HfS₂Se₂Zr (Pm, No. 6) by HISS => computed minimum direct band gap 1.824 eV, orientationally averaged effective hole mass (harmonic average) 0.355 m_0
AuGaLa₆ (C2/m, No. 12) by mBEEF => density of states within about 0.4 eV of the Fermi energy 0.975 states/eV per atom
Ba2Sr8Mg (C2/m), (110) surface, 6.1 Å film by HSE06 hybrid DFT => density of states within about 0.2 eV of the Fermi energy 1.145 states/eV per atom
MgMoPt6 (P4/mmm), Al substituting for Mg, 1 in 4 by DFT (PBEsol) => density of states within about 0.4 eV of the Fermi energy 0.696 states/eV per atom
LuSi2NbO8 (I-4), Ge substituting for Si (site 2 of 2), 1 in 8 by r2SCAN+D3(BJ) => energy of substitution 3.51 eV
La2Zn4SnGe3 (C222) by DFT (PBEsol) => lattice parameter a 6.327 Å, lattice parameter b 6.336 Å, unit-cell parameter c 10.06 Å
AlInN₄Sc₂ (Cmmm, No. 65), calcium at the scandium position (Ca_Sc), on 1 of 8 sublattice sites by r2SCAN meta-GGA => lattice parameter a 6.319 Å, lattice parameter b 8.957 Å, unit-cell parameter c 3.143 Å, average bond length at the dopant site (6 nearest neighbors) 2.328 Å, lattice volume change on a per-atom basis 1.583 %
MoP₂V (P-3m1, No. 164), neutral antisite phosphorus on the molybdenum sublattice (P_Mo), 36-atom host supercell, chemical potentials taken from the elemental phases by PET-OMAD-S (machine-learned potential) => energy of formation 3.07 eV
Ca3SiO (Pm-3m) by BEEF-vdW => longitudinal sound velocity v_l (polycrystalline) 6.952 km/s, polycrystalline shear wave velocity 4.405 km/s, Θ_D (elastic) 521.0 K
Br₂I₄Rb₂Tc (C2/m, No. 12) by CHGNet 0.3.0 (machine-learned potential) => V/N 41.3 Å3/atom
NiSeSi (Pca2₁, No. 29) by DFT (PBEsol) => V/N 14.9 Å3/atom
Rh2O3 (Pbcn), (100) surface, 3.6 Å film by HSE06 hybrid DFT => computed minimum direct band gap 1.827 eV; vs experiment: bulk Rh2O3 (III, Pbca): band gap = 1.2 eV
CdZr (P4/nmm, No. 129), neutral missing cadmium atom (v_Cd), supercell of 36 atoms, under cadmium-rich conditions by DFT-LDA (remark: doubtful: it includes the strain energy of another functional's geometry) => energy of formation 1.60 eV
Mo₃S₄Te₄V (Pm, No. 6), arsenic at the tellurium position (As_Te) (site 3 of 4), on 1 of 8 sublattice sites by PET-OMAD-S (machine-learned potential) (remark: doubtful: it includes the strain energy of another functional's geometry) => energy of substitution 0.07 eV
GaPd₂Sc₂ (Immm, No. 71) by DFT (PBEsol) => density of states within about 0.2 eV of the Fermi energy 0.671 states/eV per atom
KAuCl₄ (potassium tetrachloroaurate) (P2₁/c, No. 14), (001)-oriented surface, 18.1 Å slab by r2SCAN meta-GGA => ionisation energy 6.78 eV
MgYIr4 (F-43m), neutral Mg-on-Ir antisite, 24-atom cell by r2SCAN+SOC => density of states within about 0.4 eV of the Fermi energy 0.683 states/eV per atom
Bi₂InO₄Sc₃ (Amm2, No. 38) by DFT (PBEsol) => formation energy from the elements -2.20 eV/atom
Mg₂SiSnSr (I4mm, No. 107), antimony at the tin position (Sb_Sn), on 1 of 5 sublattice sites by r2SCAN+SOC => density of states within about 0.4 eV of the Fermi energy 0.304 states/eV per atom
Sr2AlO3H (I4mm), neutral H vacancy, 35-atom cell by SCAN0 (remark: doubtful) => computed maximum bandgap in the neighbourhood of the Fermi energy 2.572 eV
CuGeLa₃S₇ (P6₃, No. 173) by HSE06 hybrid DFT => computed maximum bandgap in the neighbourhood of the Fermi energy 2.714 eV, computed HOMO-LUMO energy gap ΔE_HL 2.714 eV; vs experiment: band gap = 2.57 eV (hexagonal, approximate)
AgAlHfPd (F-43m, No. 216), (110)-oriented surface, 9.1 Å slab by optB86b-vdW => density of states within about 0.2 eV of the Fermi energy 0.598 states/eV per atom
Zn3SiGe2P6 (C2) by optB86b-vdW (remark: doubtful: it includes the strain energy of another functional's geometry) => enthalpy of mixing ΔH_mix from the P-4m2 end members ZnGeP₂ and ZnSiP₂ -0.430 meV per atom
CsN₂V (Fd-3m, No. 227), tantalum at the vanadium position (Ta_V), on 1 of 8 sublattice sites by PBEsol+U => computed maximum bandgap in the neighbourhood of the Fermi energy 0.911 eV, computed HOMO-LUMO energy gap ΔE_HL 0.911 eV